Computed values

At the r²SCAN level, a Si interstitial (Si_i) in α-quartz SiO2 (space group #154) (net spin 0 μB at charge +4 and 1 μB at charge +3, in a metastable form at charge +3) (remark: one charge is never the lowest (negative U); an unsure charge correction; the carrier changes its orbital on the way; one vibration describes it poorly; from an extrapolated curve; such barriers missed their lab check, and real ones can be far lower) shows a ΔEb for e⁻ capture (Marcus), initial charge state +4 of 0.13 eV and a Marcus hole-capture barrier, q = +3 of 0.08 eV.